DFT results

| Formula | Space group | System | Method | Remark | Result |
|---|---|---|---|---|---|
| Co5Hf | F-43m, cubic | neutral V_Co center (16-fold site), 24-atom cell, Co-rich | HSE06 | doubtful: it includes the strain energy of another functional's geometry | defect formation energy 1.5 eV |
| VCuZn6 | P4/mmm | neutral Zn-on-V antisite, 32-atom cell | r²SCAN | doubtful | N(E) within ~0.4 eV of E_F 0.322 states/eV per atom; near-E_F spin polarization 16.80 %; net μ_spin per cell 2.218 μ_B; max. atomic spin moment m_s 1.843 μ_B |
| AuTiHfN | Cmcm, orthorhombic | (001) surface, 6.4 Å film | PBEsol | - | N(E) within ~0.2 eV of E_F 0.624 states/eV per atom |
| Al2Ga3InN6 | P31m, trigonal | P_N center (next to 1 Al and 3 Ga), 1 in 18 | MACE-MPA-0 (machine-learned potential) | - | substitution energy 2.2 eV |
| LaAu2ZnAl | I-4m2 | (100) surface, 4.2 Å film | HSE06 | - | vacuum work function 3.8 eV |
| BiIn2Pt9 | P4/mmm, tetragonal | neutral Pt_In center, 24-atom cell | r²SCAN | - | average outward breathing displacement of the defect's nearest neighbours -0.015 Å; largest host-atom relaxation distance 0.141 Å |
| PbYb | P4/mmm, tetragonal | - | r²SCAN | - | ρ 11.15 g/cc; nearest-neighbor distance averaged over all atoms 3.366 Å; minimum interatomic distance 3.366 Å |
| TaHf4SSe9 | P1, triclinic | neutral V_Se center (site 5 of 9), 30-atom cell, from the pure elements | optB88-vdW | doubtful: it includes the strain energy of another functional's geometry | defect formation energy 3.4 eV |
| Ti2NbSiC4 | P3m1, trigonal | Ge_C center (next to 3 Si and 1 Ti), 1 in 16 | PBEsol | - | N(E) within ~0.4 eV of E_F 0.341 states/eV per atom |
| orthorhombic PtSi | - | Na_Si center, 1 in 16 | PET-MAD-S 1.6 (machine-learned potential) | - | substitution energy 0.5 eV |
| Ga4CuPt3Ca2 | P-4m2, tetragonal | neutral Ca_Pt center (4-fold site), 30-atom cell | HSE06 | - | N(E) within ~0.4 eV of E_F 0.407 states/eV per atom |
| AlCuCo | F-43m, cubic | Zn_Cu center, 1 in 8 | PBEsol | - | N(E) within ~0.4 eV of E_F 1.027 states/eV per atom; near-E_F spin polarization -5.51 % |
| Al2Fe3 | Fdd2, orthorhombic | (100) surface, 8.6 Å film | PBEsol | - | vacuum work function 4.7 eV |
| Ga5CuPd6 | P2/m, monoclinic | (001) surface, 12.3 Å film | HSE12s | - | calculated band-gap energy 0.0 eV |
| Ti4Nb2Mo | P-1 | (001) surface, 18.1 Å film | PBEsol | - | N(E) within ~0.2 eV of E_F 1.411 states/eV per atom |
| Ga21In3Te10Br2S12 | P3, trigonal | far pair | PBEsol+D3(BJ) | doubtful: it includes the strain energy of another functional's geometry | defect pairing energy (negative when pairing is favourable) 0.066 eV |
| Al2NbTi3C2 | P3m1, trigonal | neutral Nb_Ti center (site 3 of 3), 32-atom cell, from the pure elements | LDA | doubtful: it includes the strain energy of another functional's geometry | defect formation energy 0.1 eV |
| Ni3Co | P4/mmm, tetragonal | (110) surface, 5.2 Å film | PBEsol | - | nearest-neighbor distance averaged over all atoms 2.411 Å; height difference between the highest and lowest nuclei in the film 3.374 Å; minimum interatomic distance 2.410 Å |
| Zn3BeS2Se2 | R3m, rhombohedral | (11-20) surface, 5.7 Å film | PBEsol | - | calculated band-gap energy 2.1 eV |
| Co8Ge | I4/mmm, tetragonal | neutral H_i center, 27-atom cell, Co-rich | r²SCAN | - | defect formation energy 0.4 eV |
| Mg4CdBeS3Te3 | Cm | - | rSCAN | doubtful: it includes the strain energy of another functional's geometry | formation energy from the elements -1.1 eV/atom |
| Mg3SeTe2 | Cc, monoclinic | - | HSE06 | - | electron effective mass 0.19 mₑ |
| NbAuAl | I4mm | neutral Al vacancy, 27-atom cell, from the pure elements | TM | doubtful: it includes the strain energy of another functional's geometry | defect formation energy 2.0 eV |
| VHfCr2N4 | R3m, rhombohedral | (11-20) surface, 6.0 Å film | PBEsol | - | surface energy 2.1 J m⁻² |